DFT results

With DFT (LDA), we obtain for ordered Mg0.25Cd0.25Zn0.5S [R3m] (-2.4% axial strain in the [11-20] direction) an energy relative to the unstrained cell of 2.546 meV/atom and a uniaxial stress, positive in tension of -1.652 GPa.
Calculations on ordered MgSe0.125S0.125Te0.75 [Pm] (+2% axial strain in the [010] direction) with DFT-r2SCAN yield an energy relative to the unstrained cell of 1.516 meV/atom and a uniaxial stress, positive in tension of 0.773 GPa.
Calculations on magnesium thallium bismuth chloride (MgTlBiCl6) [P312] ((11-20) biaxial strain, ε = -2.4%) with DFT-PBEsol yield an energy relative to the unstrained cell of 2.175 meV/atom and a mean in-plane stress, positive in tension of -0.473 GPa.
Calculations on δ-Al3Ni2 [P-3m1] (-1% axial strain in the [11-20] direction) with MEAM (force field) yield an energy relative to the unstrained cell of 0.714 meV/atom and a uniaxial stress, positive in tension of -1.628 GPa.
Calculations on zinc-blende aluminium arsenide [F-43m] ((111) biaxial strain, ε = +1%) with GFN1-xTB (tight binding) yield an energy relative to the unstrained cell of 1.684 meV/atom and a mean in-plane stress, positive in tension of 1.237 GPa.
With HISS, we obtain for Mn2CoIn [F-43m] (-1.5% biaxial strain in the (111) plane) (remark: not the ground state; doubtful) an energy relative to the unstrained cell of 5.150 meV/atom and a mean in-plane stress, positive in tension of -2.984 GPa.
Calculations on calcium magnesium nitride (CaMg2N2) [P-3m1] (-0.75% axial strain in the [0001] direction) with DFT-PBEsol yield an energy relative to the unstrained cell of 0.367 meV/atom and a uniaxial stress, positive in tension of -1.149 GPa.
Calculations on YNi2B2C [I4/mmm] (+2.4% biaxial strain in the (100) plane) with CHGNet 0.3.0 (machine-learned potential) yield an energy relative to the unstrained cell of 4.798 meV/atom and a mean in-plane stress, positive in tension of 2.981 GPa.
With SevenNet-l3i5 (machine-learned potential), we obtain for B2 CoGa [Pm-3m] (+6.75% shear strain between [001] and [110]) an energy relative to the unstrained cell of 14.53 meV/atom and a shear stress of 5.941 GPa.
With DFT-r2SCAN, we obtain for ilmenite magnesium titanium trioxide (-3% axial strain in the [0001] direction) an energy relative to the unstrained cell of 7.628 meV/atom and a uniaxial stress, positive in tension of -7.620 GPa.
Calculations on NaCl-type gallium mononitride ((111) biaxial strain, ε = -2%) with MS2 yield an energy relative to the unstrained cell of 15.90 meV/atom and a mean in-plane stress, positive in tension of -13.37 GPa.
Calculations on ordered In0.5Al0.5P [I-42d] ((001) biaxial strain, ε = +1.5%) with LAK yield an energy relative to the unstrained cell of 3.877 meV/atom and a mean in-plane stress, positive in tension of 1.818 GPa.
With DFT-r2SCAN, we obtain for ordered AlP0.5As0.25Sb0.25 [R3m] ((0001) biaxial strain, ε = +1.5%) an energy relative to the unstrained cell of 5.230 meV/atom and a mean in-plane stress, positive in tension of 2.376 GPa.
Calculations on tetrapalladium sulfide (Pd4S) [P-421c] (ε = +2% along [110], all other strain components zero) with SevenNet-l3i5 (machine-learned potential) yield an energy relative to the unstrained cell of 3.456 meV/atom and a uniaxial stress, positive in tension of 3.508 GPa.
With DFT-r2SCAN, we obtain for strontium calcium tin sulfide (Sr3Ca3SnS8) [R-3m] (ε = +3% along [11-20], all other strain components zero) an energy relative to the unstrained cell of 6.305 meV/atom and a uniaxial stress, positive in tension of 2.477 GPa.
With PBEsol+D4, we obtain for H3SBr [R3m] (+3% uniaxial strain along [1-100]) an energy relative to the unstrained cell of 0.931 meV/atom and a uniaxial stress, positive in tension of 0.721 GPa.
Calculations on ilmenite cadmium metastannate (-0.75% axial strain in the [11-20] direction) with DFT (LDA) yield an energy relative to the unstrained cell of 0.395 meV/atom and a uniaxial stress, positive in tension of -1.305 GPa.
Calculations on Ca2InSbO6 [C2/m] (+1.6% biaxial strain in the (100) plane, other dimensions held) with DFT-PBEsol yield an energy relative to the unstrained cell of 7.179 meV/atom and a mean in-plane stress, positive in tension of 5.458 GPa.
Calculations on post-perovskite magnesium metagermanate (+2.25% axial strain in the [010] direction) with r2SCAN+D3(BJ)-ATM yield an energy relative to the unstrained cell of 4.742 meV/atom and a uniaxial stress, positive in tension of 7.471 GPa.
Calculations on Y2H2SeS3 [Pm] (ε = +1.5% along [010], all other strain components zero) with vdW-DF3-opt1 yield an energy relative to the unstrained cell of 1.074 meV/atom and a uniaxial stress, positive in tension of 1.154 GPa.
Calculations on wurtzite beryllium selenide ((11-20) biaxial strain, ε = +1.5%) with WC yield an energy relative to the unstrained cell of 3.866 meV/atom and a mean in-plane stress, positive in tension of 2.587 GPa.
With DFT-PBEsol, we obtain for Cd3Hg3Se5Te [P3m1] ((10-10) biaxial strain, ε = -1%) an energy relative to the unstrained cell of 1.079 meV/atom and a mean in-plane stress, positive in tension of -0.622 GPa.
Calculations on ordered Mo0.25W0.75 [Immm] ((010) biaxial strain, ε = +2%) with EAM (force field) yield an energy relative to the unstrained cell of 19.66 meV/atom and a mean in-plane stress, positive in tension of 9.518 GPa.
With mBEEF, we obtain for Al3NAs2 [I-4m2] (+1.5% axial strain in the [110] direction) an energy relative to the unstrained cell of 1.622 meV/atom and a uniaxial stress, positive in tension of 2.031 GPa.
Calculations on mercury monoxide (HgO) [P3221] ((11-20) biaxial strain, ε = +3%) with BLYP+D3(BJ) yield an energy relative to the unstrained cell of 5.882 meV/atom and a mean in-plane stress, positive in tension of 1.765 GPa.
Calculations on BaSrAgBi intermetallic [F-43m] ((111) biaxial strain, ε = +1.5%) with AM05 yield an energy relative to the unstrained cell of 2.562 meV/atom and a mean in-plane stress, positive in tension of 0.863 GPa.
With Stillinger-Weber (force field), we obtain for wurtzite cadmium(II) selenide ((10-10) biaxial strain, ε = +1%) an energy relative to the unstrained cell of 1.837 meV/atom and a mean in-plane stress, positive in tension of 1.058 GPa.
With PBE0, we obtain for ordered Ge0.5Sn0.5S0.75Se0.25 [R3m] (under +2.25% shear between [1-100] and [0001]) (remark: doubtful: it relaxed to a cell whose proportions differ from the given one's by over 8%) an energy relative to the unstrained cell of 0.750 meV/atom and a shear stress of 0.477 GPa.
With EAM (force field), we obtain for ordered W0.8Mo0.2 [Fmmm] (+1.6% axial strain in the [010] direction) an energy relative to the unstrained cell of 4.860 meV/atom and a uniaxial stress, positive in tension of 6.157 GPa.
Calculations on SrAlGaB2O7 [R3] (-3% biaxial strain in the (0001) plane) with DFT-PBEsol yield an energy relative to the unstrained cell of 13.86 meV/atom and a mean in-plane stress, positive in tension of -5.207 GPa.
With DFT (LDA), we obtain for ordered Mg0.5Zn0.5O [C2/m] (-2% axial strain in the [010] direction) an energy relative to the unstrained cell of 3.423 meV/atom and a uniaxial stress, positive in tension of -6.033 GPa.
With r2SCAN+D3(BJ)-ATM, we obtain for Ca5Se4Te [I4/m] (-3% biaxial strain in the (001) plane) an energy relative to the unstrained cell of 21.96 meV/atom and a mean in-plane stress, positive in tension of -4.705 GPa.